Compound, Case, Method, pre-recoil F–Si bond distance between the kicked species and the surface [Å], Bader charge on the kicked F atom before the kick [e]
hydrogen-terminated silicon (110) surface (one H per topmost atom) after uptake of 0.8 HF per square nanometer, "recoil ejection of F from the surface, outward normal impulse on an outermost fluorine atom bound to 1 surface silicon atom, 1.25 nm² simulation cell at 0 K", r2SCAN, 1.62, -0.85